{"compound": "ordered Ba0.5Ca0.5Mg2P2", "space_group": "Cmme, orthorhombic", "method": "HSE06", "theoretical band gap [eV]": 1.26}
{"compound": "In7GaP5Sb3", "space_group": "R3m", "method": "HISS", "theoretical band gap [eV]": 0.22}